Simulation summary

| formula | symmetry | case | theory | remark | magnetic moment per atom [μ_B/atom] | experiment |
|---|---|---|---|---|---|---|
| rhodochrosite (MnCO3) | R-3c | ferromagnetic (10-10) planes stacked antiferromagnetically | DFT (PBE) | - | 0.00 | - |
| KLaRu2O6 | I-42m | +0.75% biaxial strain parallel to (001) | DFT (PBEsol) | - | 0.14 | - |
| MoFe | Cmmm | - | DFT (r2SCAN) | - | 0.00 | - |
| CoNiCu2 | Imm2 | -1.5% uniaxial strain along [001] | DFT (PBEsol) | - | 0.50 | - |
| ScMn2Sb2 | P-3m1 | +2.4% biaxial strain parallel to (0001) | PW91 | - | 0.00 | - |
| V2SeTe | P-6m2 | - | AM05 | not the ground state | 0.99 | - |
| VReO4 | Cmcm | - | DFT (r2SCAN) | - | 0.01 | - |
| FeTaS4 | P-6m2 | +3% biaxial strain in the (0001) plane | PBE+D3(BJ) | - | 0.26 | - |
| W3Mo2CrN6 | C2/m | -1.2% biaxial strain parallel to (001) | r²SCAN+rVV10 | - | 0.03 | - |
| CrFeCo4Ge2 | R-3m | +1% biaxial strain parallel to (0001) | DFT (PBEsol) | - | 1.24 | - |
| Ni2CoSn | Fm-3m | - | DFT (PBEsol) | - | 0.38 | - |
| calcite-type FeBO3 | R-3c | - | DFT (PBEsol) | not the ground state | 0.91 | - |
| CrCuSeTe | P3m1 | +0.8% axial strain in the [0001] direction | DFT-LDA | - | 0.76 | - |
| VWS3Se | P3m1 | - | SCAN | - | 0.15 | - |
| Cd2FeGeO5 | P4/nmm | - | PBE+U | - | 0.44 | - |
| FePt2 | I4/mmm | fixed FeNi2 cell | DFT (PBE) | - | 0.84 | - |
| CrFeCo2P2 | P-62m | - | DFT (PBE) | - | 0.58 | - |
| Sr2FeSb2O8 | C2/m | - | PBE+U | - | 0.00 | - |
| CrSn2 | P6422 | - | PW91 | not the ground state | 1.00 | - |
| Fe2CrO4 | C2/c | fixed Mn2CrO4 cell | DFT (r2SCAN) | - | 0.44 | unstrained Fe2CrO4 (spinel, Fd-3m): saturation moment per atom = 0.343 μB (4 K) |
| Fe2PtPd9 | P4/mmm | on the lattice of Fe2PtNi9 | DFT (PBE) | - | 0.71 | - |
| Hf3CrC2N2 | P4mm | -0.5% biaxial strain parallel to (001) | DFT (PBE) | - | 0.34 | - |
| LiFe5F12 | Cmmm | - | DFT (r2SCAN) | - | 0.26 | - |
| PdCo2RuGe2 | P-6m2 | - | DFT-LDA | - | 0.00 | - |